[DFT (r2SCAN)] NiAuSe2 [P63/mmc]: real relative permittivity (n² − k²) at 633 nm = 8.5, imaginary relative permittivity (2nk) at 633 nm = 9.1
[DFT (r2SCAN)] Ti2NbRu3 [P4/mmm]: real relative permittivity (n² − k²) at 633 nm = 19, imaginary relative permittivity (2nk) at 633 nm = 30
[DFT (r2SCAN)] Ga3InZn3 [No. 194]: real relative permittivity (n² − k²) at 633 nm = -44, imaginary relative permittivity (2nk) at 633 nm = 29
[DFT (r2SCAN)] HfCu2Ag [Fm-3m]: real relative permittivity (n² − k²) at 633 nm = -8.0, imaginary relative permittivity (2nk) at 633 nm = 9.2
[DFT (r2SCAN)] Sn4Pd3Sr2Ge [No. 115]: real relative permittivity (n² − k²) at 633 nm = -8.7, imaginary relative permittivity (2nk) at 633 nm = 12
[DFT (r2SCAN)] Ir3Ti2Y [No. 123]: real relative permittivity (n² − k²) at 633 nm = 6.7, imaginary relative permittivity (2nk) at 633 nm = 32
[DFT (r2SCAN)] RhMnV2 [No. 123]: real relative permittivity (n² − k²) at 633 nm = -1.3, imaginary relative permittivity (2nk) at 633 nm = 24
[DFT (r2SCAN)] La5In [P-62m]: real relative permittivity (n² − k²) at 633 nm = -12, imaginary relative permittivity (2nk) at 633 nm = 26